Calculated properties

Compound; Space group; System; Theory; Remark; Result
SnZn₈Mg₃; P3m1, #156; point defect Zn_Mg⁰ (next to 3 Mg, 1 Sn and 12 Zn), 36-atom cell; DFT-r2SCAN; -; D(E) averaged from about 0.4 eV below to about 0.4 eV above E_F 0.267 states/eV per atom
Ni₅As₂; Ibam, #72; -; r²SCAN+rVV10; -; D(E) averaged from about 0.4 eV below to about 0.4 eV above E_F 0.625 states/eV per atom
Ga₃Zn₄Ca₂Si; P4̄m2, #115; -; DFT-PBEsol; -; D(E) averaged from about 0.4 eV below to about 0.4 eV above E_F 0.303 states/eV per atom
Hf₂Cr₂C₃; R3m, #160; -; DFT-PBEsol; doubtful; "D(E) averaged from about 0.4 eV below to about 0.4 eV above E_F 0.477 states/eV per atom; spin polarization P close to the Fermi level 23.11 %; maximum atom-resolved spin moment 0.654 Bohr magnetons"